Simulation summary

Calculations on a rearranged form of bare β-Ga2O3(010), after adsorbing 15.3 HCl per nm² (1.37 nm² cell) with r²SCAN+rVV10 (remark: a rebuilt layer, which a real surface needn't reach; from a provisional projection) yield an initial mean ICOHP of intact O–Ga backbonds, surface O later bonded to 1 added H of -5.60 eV and a final-state average ICOHP of the unbroken back bonds to Ga of surface O atoms having 1 added H neighbors of -4.98 eV.
With r²SCAN with HSE06 band edges, we obtain for Ta replacing Zr (Ta_Zr) in ordered Hf0.5Zr0.5O2 (Cmmm, no. 65) (remark: such peaks were too low in GaN; this method missed its lab check on levels) an emission peak energy for radiative hole capture in charge state 0 of 3.36 eV.
With HSE06, we obtain for the C-B pair (C_Si–B_Si) in α-quartz silicon dioxide (P3_221, no. 154) (charge 0, spin 1/2, about C1 symmetry, nucleus: Si with 4 O at 1.61 to 1.62 Å, 4.08 Å from the atom with the most spin) a spin density integrated over the atom's Voronoi cell of 0.002 electrons, an integrated p spin density inside the atomic PAW sphere of 0.001 electrons and a d-orbital spin population in the atom's PAW sphere of 0.001 electrons.
Calculations on two H at a single O vacancy site in amorphous In Ga oxide with In and Ga in the atomic ratio 2:1 (mean over sites, Fermi level at the conduction band minimum, against ½O2 and ½H2) with r²SCAN (remark: a learned potential made the glass; not checked against measurements) yield an energy required to form the defect in charge state +2 of 2.18 eV and an energy required to form the defect in charge state 0 of 4.23 eV.
Calculations on the reaction HfCp(NMe2)3 → Hf(C5H5)(NMe2)2* + NMe2* (HfCp(NMe2)3 = (cyclopentadienyl)tris(dimethylamido)hafnium) at a full inhibitor layer of iodoethane (bound by EtI → C2H4* + I* + ½ H2; 2.7 per nm²) on bare W(110) (1.48 nm² cell, gas at 10 Pa) with transition-state theory on rev-vdW-DF2//r²SCAN+rVV10 (remark: not checked against measurements; the inhibitors move aside, over an unknown barrier; with estimated vibrations) yield a log k (base 10, k in s⁻¹) for the surface reaction from the adsorbed state at 250 °C of -12.3.
Calculations on cubic Laves phase LaRh2 (r2SCAN structure) with LAK yield an average Fermi velocity of 4.97 ×10⁵ m/s.
Calculations on the reaction Si-O + HCl → Si-Cl + H-O of one molecule with one Si-O bond in organosilicate glass (SiCOH) with CH2 as a quarter of its bridges (modelled as Si32C16O48H32) (at one 1.62 Å bond picked as typical, with the attacked Si bonded to 4 O, and the leaving O to 2 Si at an angle of 144° to the bond) with PBE0-D3(BJ) on r²SCAN+rVV10 geometries (remark: the same calculation in r2SCAN+rVV10 missed its lab check on reaction energies; the glass is a bond-switching model; the attacked bond doesn't fully break) yield a product-state energy with the free molecule plus empty glass as the zero of energy (negative = more stable) of 0.80 eV.
With r²SCAN, we obtain for an O atom (bonded to 2 Ga and 1 Zn at 1.80 to 1.94 Å) in a-InGaZnO (In:Ga:Zn = 1:2:1) (defect-free, quenched sample 2) (remark: such values missed their lab check; a learned potential made the glass) a C_Q(¹⁷O) of 5.04 MHz and a η_Q of 0.55.
Calculations on the reaction Hf* + 4 Cl* + 2 CH3SH(g) → Hf vacancy + HfCl2(SCH3)2(g) + 2 HCl(g) at a top Hf atom (originally bonded to 4 O and 3 Cl) on surface-chlorinated monoclinic HfO2(-111) (Cl coverage: 9.2 atoms/nm²) (1.31 nm² cell) with ωB97M-V//r²SCAN+rVV10 (remark: r2SCAN+rVV10 missed its lab check on which materials etch; includes the strain of a crowded layer; may include a rearrangement of the surface) yield a net reaction energy per atom removed of 3.18 eV.
Calculations on O vacancy near the amorphous HfO2/amorphous Al2O3 interface (1.9 Å into the amorphous HfO2 from interface 1, total charge 0, reaction: the O vacancy + H2 → 2 H on its cations) with HSE06 (remark: one path at one site in one model; not checked against measurements) yield a ΔE_IS vs. neutral site + H2(g) of 0.22 eV, a transition-state energy, E_TS, with the bare neutral site and H2 in the gas phase as the energy zero of 0.34 eV and a final-state energy relative to the isolated neutral site and gas-phase H2 of -1.04 eV.
With HSE06, we obtain for interstitial O near the interface of amorphous HfO2 on amorphous SiO2 (0.7 Å into the amorphous SiO2 from interface 2, bonded to 1 Hf + 1 Si at charge 0, bonded to 2 Hf + 1 Si at charge -2) (remark: one site in one model; its depth differs with its charge) a net magnetic moment (spin only) in charge state -2 of 0.00 μB, a shortest bond distance from the O atom, to a neighbouring Si, charge state -2 of 1.616 Å and a partial charge of the oxygen atom from intrinsic atomic orbitals, charge state -2 of -0.85 e.
With ωB97M-V//ωB97X-D3(BJ), we obtain for gaseous IrO2(OH) (name: hydroxodioxoiridium) an electronic energy difference (triplet minus singlet) of 0.53 eV.
Calculations on Ti_Al in CoAl(110) (Al/Co-terminated, site depth 4.1 Å) with BEEF-vdW on rescaled rev-vdW-DF2 geometries (remark: the same calculation in rev-vdW-DF2 missed its lab check on pure metals) yield a Ti-for-Al substitution energy vs. solid titanium and aluminum of 0.04 eV.
With r²SCAN+rVV10//rev-vdW-DF2, we obtain for the H-transfer step from adsorbed MoHCl3 to the Mo(110) surface, MoHCl3* → MoCl3* + H* (remark: this method puts whole depositions too far uphill) a ΔE of reaction with adsorbates at infinite separation of 0.50 eV.
With HSE06 (partly with r²SCAN force constants) + T-matrix, we obtain for Mn replacing Si (Mn_Si) in 3C-silicon carbide (charge +1, 2 unpaired electrons) (remark: not checked against measurements; the defect's scattering is probably a little low; a weak resonance can come from the cell's size; leaves out scattering by the defect's spin or reorientation; from a small supercell, whose images affect the defect strongly) a phonon-scattering resonance frequency f_res of 6.5 THz.
With ωB97M-V//ωB97X-D3(BJ), we obtain for the gas-phase oxidative addition NbCp(CO)3 + NH3 → NbH(NH2)Cp(CO)3 (remark: this method missed its lab check on transition metals' reaction enthalpies) an enthalpy change of the reaction at 298 K of -44.5 kJ mol⁻¹, a ΔG_rxn (100 °C, 1 bar) of 11.9 kJ mol⁻¹, a ΔG_rxn (200 °C, 1 bar) of 26.7 kJ mol⁻¹, a ΔG_rxn (300 °C, 1 bar) of 41.2 kJ mol⁻¹ and a ΔG_rxn (400 °C, 1 bar) of 55.3 kJ mol⁻¹.
With r²SCAN, we obtain for the H-vacancy pair (H_i–V_Ga) in gallium(III) nitride (net spin 1 μB at charge -1 and 0 μB at charge -2) (remark: from an extrapolated curve; such barriers missed their lab check, and real ones can be far lower) a hole capture barrier E_b (classical, CCD, initial charge state q = -2) of 1.01 eV.
Calculations on a free-standing 0.8 nm thick (111) film of cobalt (Fm-3m, no. 225) (4 atomic layers, 300 K, current along [10-1]) with PBEsol (remark: not checked against measurements; a lower magnetic state may have been missed) yield a ballistic conductance per unit width at E − E_F = -0.2 eV of 12.8 G₀/nm, a ballistic conductance per unit width at E − E_F = -0.1 eV of 12.5 G₀/nm, a ballistic conductance per unit width at E − E_F = +0.1 eV of 14.2 G₀/nm and a ballistic conductance per unit width at E − E_F = +0.2 eV of 15.6 G₀/nm.
With scalar-relativistic MP2, we obtain for an isolated pair of neutral Li and Ne atoms (lowest electronic state found, relative to the separate atoms) (remark: not checked against measurements) a pair potential V(r) at r = 0.6 Å of 72.44 eV, a pair potential V(r) at r = 0.7 Å of 44.36 eV, a pair potential V(r) at r = 0.8 Å of 26.65 eV, a pair potential V(r) at r = 0.9 Å of 15.94 eV, a pair potential V(r) at r = 1 Å of 9.546 eV and a pair potential V(r) at r = 1.1 Å of 5.739 eV.
Calculations on the reaction Si-O + NH3 → Si-NH2 + H-O of one molecule with one Si-O bond in carbon-doped oxide (SiCOH) with one CH3 for every three Si (amorphous Si30C10O55H30 model) (at one 1.62 Å bond picked as typical, with the attacked Si bonded to 4 O, and the leaving O to 2 Si at an angle of 137° to the bond) with PBE0-D3(BJ) on r²SCAN+rVV10 geometries (remark: not checked against measurements; the glass is a bond-switching model) yield an energy of the pre-reaction complex relative to the gas-phase molecule and the bare glass of -0.26 eV.
With PBEsol + Boltzmann transport with a constant relaxation time, we obtain for Pt3In7 (Im-3m, no. 229) (r2SCAN structure) (remark: the same calculation in r2SCAN missed its lab check on Hall coefficients for a constant mean free path; the mean Hall coefficient's sign depends on the scattering that is assumed) an ordinary low-field Hall coefficient R_H at 295 K (negative for electrons) of -0.657 ×10⁻¹⁰ m³/C.
Calculations on As on the Si site at the (110) twin boundary in MnP-type NiSi (one solute atom per 0.68 nm²) with PBEsol (remark: not checked against measurements) yield a minimum segregation energy over all sites, relative to a substitutional site in bulk NiSi (negative if bound) of -0.14 eV.
Calculations on a shorted capacitor of wurtzite AlN (0001) between IrO2-ended SrIrO3(001) electrodes (8 cation planes thick, cubic perovskite SrIrO3 strained to fit the film, single domain) with PBEsol on r²SCAN+rVV10 geometries (remark: not checked against measurements; an electrode reconstructed; an interface reacted) yield an out-of-plane E-field in the film (negative if depolarizing) of -2.6 MV/cm.
With HSE06-D3(BJ)//r²SCAN+rVV10, we obtain for the etch step (*Si)SiF3 + HF(g) → *SiH + SiF4(g) (HF breaking the last Si-Si back bond; once the site has reacted with 2 HF) on Si(100)-(2×1):H with one H on each dimer atom (1.18 nm² cell) (remark: not checked against measurements) a binding energy of the reactant on the surface before reaction (negative if bound) of -0.21 eV, a ΔE_r from isolated reactants to desorbed products of -1.29 eV, an energy of the adsorbed product state with respect to the separated reactants of -1.59 eV and a desorption energy of the volatile product of 0.30 eV.
Calculations on an N atom (in C4H12NSi; bonded to 2 C and Si, and to Si of the surface) of reacted SiMe2(NMe2)2 (split into C4H12NSi (on Ge and Si) and C2H6N (on Si)) on clean Si0.5Ge0.5(100)-p(2×2) with buckled dimers (coverage 0.82 per nm²) with PBEsol ΔSCF on r²SCAN+rVV10 geometries (remark: not checked against measurements; one random arrangement of the alloy; other products may be lower) yield a ΔBE(N 1s) relative to N bonded to 2 C and 1 Si in Me2Si(NMe2)2(g) of 1.34 eV.
With LAK on r²SCAN geometries, we obtain for an H atom (neighbours Ga at 1.76 Å (which has 4 O), In at 1.97 Å (5 O); nearest O at 2.47 and 2.51 Å) at interstitial H (charge -1; as H on metal; nearest metals Ga at 1.8 Å, In at 2.0 Å, Ga at 2.9 Å, In at 2.9 Å and In at 3.0 Å) in amorphous InGaZnO4 (remark: such values missed their lab check, which had only other elements; a learned potential made the glass; usually not the lowest form at this charge) a ²H quadrupolar coupling constant (C_Q) of 0.052 MHz and a η_Q of 0.19.
With rev-vdW-DF2, we obtain for the O-transfer step from adsorbed CHC(O)CH2O to the Cu(111) surface, CHC(O)CH2O* → CH2C(CH)O* + O* (remark: not checked against measurements) a ΔE of reaction with adsorbates at infinite separation of 0.53 eV.
With LAK on r²SCAN geometries, we obtain for a Zn atom (bonded to 4 O; to 5 O without the defect; 3.51 Å from the defect) at an O vacancy (charge +2; the missing O was bonded to 1 In, 1 Ga and 1 Zn; nearest metals In at 2.3 Å, Zn at 2.5 Å, Ga at 2.7 Å, In at 3.4 Å and In at 3.5 Å) in a-InGaZnO (In:Ga:Zn = 1:1:4) (remark: such values missed their lab check; a learned potential made the glass) a ⁶⁷Zn quadrupolar coupling constant C_Q of 10.0 MHz.
With optB88-vdW//rev-vdW-DF2, we obtain for the reaction ScCp2Cl* + H* → ScCp2* + HCl* on Al/Sc-terminated Al3Sc(111) (remark: this method puts whole depositions too far uphill) a ΔE of reaction with adsorbates at infinite separation of 1.98 eV.
Calculations on the gas-phase silylation SiH2Cl2 + SiH4 → SiH3SiHCl2 + H2 with ωB97M-V//ωB97X-D3(BJ) (remark: not checked against measurements) yield an enthalpy of activation at 298 K (singlet pathway, from separated reactants) of 278.3 kJ mol⁻¹.
With LAK on r²SCAN geometries, we obtain for an O atom (bonded to 3 In at 2.03 to 2.19 Å) in amorphous In-Ga-Zn oxide (In:Ga:Zn = 10:1:1) (defect-free, quenched sample 3) (remark: such values missed their lab check; a learned potential made the glass) a C_Q(¹⁷O) of 3.16 MHz.
With ωB97X-D3(BJ), we obtain for gaseous InI⁻ (doublet, anion of: indium monoiodide) a zero-point vibrational energy of 0.009 eV and a vibrational wavenumber in the harmonic approximation of 142 cm⁻¹.